gaseous MoMe(CO), name: carbonyl(methyl)molybdenum
functional: ωB97M-V//ωB97X-D3(BJ)
remark: a ground state's spin is unsure
energy change of the anion on relaxation from the neutral geometry: -0.04 eV

gaseous SbS2, name: antimony disulfide
functional: ωB97M-V//ωB97X-D3(BJ)
energy change of the anion on relaxation from the neutral geometry: -0.24 eV